Simulation summary

| Compound | Case | Method | Remark | Average interatomic distance in the bonds that stretch [Å] |
|---|---|---|---|---|
| otherwise H-covered Si(001)-2×1 | band of the symmetric B-Cl stretch of Cl bonded to B (mixed with the motion of the slab's own bonds; Si-B stretch of B bonded to two Cl and Si; one mode per cell) at the reacting site after the step BCl3(g) → BCl2* + Cl* (at the two atoms of one dimer (bare Si and bare Si)), 2.4 nm² cell | rev-vdW-DF2 | the product may have lower forms | 1.756 |